[rVV10] WMoS2Se2 (P2/m): electron effective mass = 0.69 m_e
[DFT-r2SCAN] Ni3 Si2 Sr1 (P63/mmc), neutral B at an interstitial site, 36-atom host supercell: density of states within about 0.4 eV of the Fermi level = 0.462 states/eV per atom
[DFT-r2SCAN] HfTiW14 (Cmmm): lattice constant a = 6.347 Å, lattice constant b = 9.023 Å, lattice constant c = 8.999 Å
[DFT-r2SCAN] AuAg2In (P-3m1), neutral Au vacancy, 36-atom cell: mean outward shift of the defect site's first shell of neighbours = -0.053 Å, largest shift of a host atom = 0.077 Å
[WC] FeB (Pnma): magnetic moment = 0.6 μB/atom [experiment: saturation moment per atom = 0.56 μB (FeB type, bulk magnetic measurements)]
[DFT-r2SCAN] Pb6SSe2Te3 (P3m1), neutral Se-on-Te antisite (site 1 of 3), 36-atom cell: mean outward shift of the defect site's first shell of neighbours = -0.101 Å, largest shift of a host atom = 0.155 Å
[OFR2] Ag2SnSb (P21/m), neutral Sn-on-Ag antisite (site 1 of 2), 32-atom cell: density of states within about 0.4 eV of the Fermi level = 0.389 states/eV per atom
[GW (G₀W₀@r²SCAN)] Ga2 Hg1 Se2 (C2/m), (010) face, 5.6 Å thick film: calculated smallest direct gap = 2.499 eV
[DFT-PBEsol] Mn2Fe4Ni (R-3m): lattice constant a = 2.419 Å, lattice constant c = 41.71 Å, density = 9.238 g/cm³, mean distance to the nearest neighbour = 2.383 Å, shortest distance between two atoms = 2.374 Å
[DFT-r2SCAN] Al2 Ru1 Sc3 (P4/mmm), substitutional Ni on the Ru site, substituted fraction x = 1/4 (remark: doubtful): substitution energy = 0.7 eV
[DFT-PBEsol] As1 Cs1 Zn1 (P63/mmc), neutral F at an interstitial site, supercell size: 24 atoms, reference: pure elements: formation energy = -3.5 eV
[DFT-HSE06] Pt8 Ti1 (I4/mmm), (100) face, 16.6 Å thick film: density of states within about 0.2 eV of the Fermi level = 0.747 states/eV per atom
[GW (G₀W₀@HSE06)] Al2 Hf3 O12 Sr3 (R3), neutral O vacancy (site 1 of 4), 40-atom host supercell (remark: doubtful): calculated widest gap near the Fermi level = 3.889 eV
[DFT-r2SCAN] Sr2SnO4 (strontium orthostannate) (P42/ncm), substitutional Ge on the O site (site 1 of 3), substituted fraction x = 1/16: lattice constant a = 6.003 Å, lattice constant c = 12.42 Å, mean distance from the doped site to its 2 nearest neighbours = 2.576 Å, change in volume per atom = 7.301 %
[DFT-PBEsol] MnAlSi (P4/nmm): volume = 14 Å³/atom
[SCAN] Ga6 In1 Sb7 (P1), neutral native Sb interstitial, 28-atom host supercell: calculated gap between filled and empty levels = 0.000 eV